Computed values

* OH-terminated α-cristobalite SiO$_{2}$(101) (single silanols, 4.9 OH/nm²), reaction O-H* + Ru(EtCp)2 → O-Ru(EtCp)* + EtCpH (Ru(EtCp)2 = bis(ethylcyclopentadienyl)ruthenium) at a full inhibitor layer of (dimethylamino)trimethylsilane (bound by SiMe3(NMe2) + H* → SiC3H9* + C2H7N; 2.5 per nm²), supercell area 1.63 nm², p$_{gas}$ = 10 Pa: transition-state theory on rev-vdW-DF2//r2SCAN+rVV10 (remark: not checked against measurements; a higher saddle may lie on the way; with estimated vibrations) log10 of the net rate per site in s⁻¹ at 150 °C, ignoring competing reactions -43.0, log10 of the net rate per site in s⁻¹ at 250 °C, ignoring competing reactions -35.5, log10 of the net rate per site in s⁻¹ at 350 °C, ignoring competing reactions -30.3